| crystal | symmetry | method | vibrational contribution to the free energy at 50 K [meV/atom] | vibrational contribution to the free energy at 100 K [meV/atom] | vibrational contribution to the free energy at 200 K [meV/atom] | vibrational contribution to the free energy at 298 K [meV/atom] | vibrational contribution to the free energy at 600 K [meV/atom] | vibrational contribution to the free energy at 1000 K [meV/atom] |
|---|---|---|---|---|---|---|---|---|
| Mg3Se2S | Immm, No. 71 | DFT (r2SCAN) | 34 | 31 | 15 | -11 | -135 | -359 |
| tetragonal Mn3Ge | I4/mmm | DFT (r2SCAN) | 37 | 35 | 21 | -3 | -120 | -334 |
| Zr(AsO4)F | C2/m, No. 12 | DFT (r2SCAN) | 73 | 72 | 63 | 47 | -36 | -201 |
| chopinite trimagnesium phosphate | - | DFT (r2SCAN) | 93 | 92 | 87 | 75 | 10 | -129 |
| ZnAu2F8 | P21/c, No. 14 | DFT (r2SCAN) | 50 | 47 | 31 | 7 | -107 | -314 |
| Cs2PtC2 | P-3m1, No. 164 | DFT (r2SCAN) | 53 | 45 | 19 | -17 | -167 | -420 |
| CrW2Se2S4 | R3m, No. 160 | r2SCAN+rVV10 | 47 | 45 | 32 | 11 | -95 | -294 |
| LaCr4Se8 | R-3m | DFT (r2SCAN) | 28 | 24 | 3 | -29 | -171 | -418 |